{"formula": "Li2MnCoP2", "sg": "P-4m2", "case": "-1% biaxial strain in the (001) plane", "xc": "MACE-MPA-0 (machine-learned potential)", "remark": "without LO-TO splitting", "top optical phonon [cm-1]": 354}
{"formula": "ordered Sn₀.₅Si₀.₅O₂", "sg": "C2/c, #15", "xc": "rigid-ion Morse (force field)", "remark": "without LO-TO splitting", "top optical phonon [cm-1]": 1058}
{"formula": "rock-salt scandium phosphide", "sg": "Fm3̄m, #225", "case": "at a pressure of 8 GPa", "xc": "DFT (PBE)", "remark": "without LO-TO splitting", "top optical phonon [cm-1]": 347}
{"formula": "Hf2SnGeO8", "sg": "Immm", "case": "-2.4% uniaxial strain along [100]", "xc": "DFT (PBEsol)", "remark": "without LO-TO splitting", "top optical phonon [cm-1]": 790}